{"compound": "Fe5 Mn1(110) surface", "space_group": "P4/mmm", "method": "r2SCAN meta-GGA", "work function Φ [eV]": 4.61}
{"compound": "Cu3 In1(0001) surface", "space_group": "P6₃/mmc", "method": "r2SCAN meta-GGA", "work function Φ [eV]": 4.63}
{"compound": "Ti8C3N2", "space_group": "C2/m", "system": "(110) surface", "method": "r2SCAN meta-GGA", "work function Φ [eV]": 3.27}
{"compound": "B2 C1 La1 Rh2(110) surface", "space_group": "I4/mmm", "method": "r2SCAN meta-GGA", "work function Φ [eV]": 3.51}
{"compound": "Cr2 Se3(0001) surface", "space_group": "P3̄1c", "method": "r2SCAN meta-GGA", "work function Φ [eV]": 4.79}
{"compound": "C1 Mg1 Th1(210) surface", "space_group": "P4/nmm", "method": "r2SCAN meta-GGA", "work function Φ [eV]": 2.86}
{"compound": "Os2 Sn3(001) surface", "space_group": "P4̄c2", "method": "r2SCAN meta-GGA", "work function Φ [eV]": 4.53}
{"compound": "Ni5 Sc1(303̄1) surface", "space_group": "P6/mmm", "method": "r2SCAN meta-GGA", "work function Φ [eV]": 4.18}
{"compound": "half-Heusler ScPdBi(100) surface", "method": "r2SCAN meta-GGA", "work function Φ [eV]": 3.65}
{"compound": "Pt3 Zr5(101̄2) surface", "space_group": "P6₃/mcm", "method": "r2SCAN meta-GGA", "work function Φ [eV]": 3.89}
{"compound": "Pd1 Y3(021) surface", "space_group": "Pnma", "method": "r2SCAN meta-GGA", "work function Φ [eV]": 3.23}
{"compound": "Ca3Pd6Bi5", "space_group": "Immm", "system": "(012) surface", "method": "r2SCAN meta-GGA", "work function Φ [eV]": 3.85}